Calculated properties

As4 Kr1 O6 Xe1 (space group P1, No. 1), (0 0 1)-oriented surface / r2SCAN+rVV10 / ionization energy (IE) calculated with a semilocal XC functional: 6.38 eV / electron affinity (semilocal DFT): 1.66 eV
B4 Ba2 Rh5 (space group Fmmm, No. 69) / r²SCAN / mass per unit volume: 8.35 g/cm3 / decomposition energy ΔEd (compound minus competing phases): 6 meV/atom / cohesive energy Ec: 5.63 eV/atom / density of states at the Fermi energy: 0.44 per eV per atom
Lu1 Pt1 Sn1 (space group F-43m, No. 216), (1 0 0)-oriented surface / r2SCAN+rVV10 / E_surf: 1.6 J/m^2
Be1 Ni3 (space group Pm-3m, No. 221) / PBE / maximum local magnetic moment: 0.44 Bohr magnetons / Js: 0.35 T / magnitude of the spin polarization at the Fermi level: 36 % / ferromagnetic stabilization energy relative to the lowest competing magnetic order: 14 meV per magnetic atom